HSE06 predicts that tetragonal RhPt₂Sn [P4/mmm, no. 123] (+1.2% [110] uniaxial strain) (remark: without LO-TO splitting) has a highest zone-center phonon frequency of 209 cm-1.
Stillinger-Weber (force field) predicts that orthorhombic ordered Hg₀.₂Zn₀.₈Te [Imm2, no. 44] (remark: without LO-TO splitting) has a highest zone-center phonon frequency of 275 cm-1.
PBEsol predicts that Cr2Tl [I4/mmm] (remark: without LO-TO splitting) has a highest zone-center phonon frequency of 334 cm-1.
PET-OMat-S (machine-learned potential) predicts that orthorhombic ordered BaS₀.₂Se₀.₈ [Immm, no. 71] (remark: without LO-TO splitting) has a highest zone-center phonon frequency of 186 cm-1.
PBEsol predicts that monoclinic TlHfS₂Cl [P2₁/m, no. 11] (+1.5% [010] uniaxial strain) (remark: without LO-TO splitting) has a highest zone-center phonon frequency of 325 cm-1.
HSE06 predicts that monoclinic Rb₂YBiS₄ [P2/m, no. 10] (pressure: 4 GPa) (remark: without LO-TO splitting) has a highest zone-center phonon frequency of 285 cm-1.
PET-MAD-S 1.6 (machine-learned potential) predicts that FeSi-type RuSi (remark: without LO-TO splitting) has a highest zone-center phonon frequency of 405 cm-1.
r²SCAN predicts that tetragonal ordered Ca₀.₂₅Sr₀.₇₅S [P4/mmm, no. 123] ((100) in-plane biaxial strain of -1.5%) (remark: without LO-TO splitting) has a highest zone-center phonon frequency of 296 cm-1.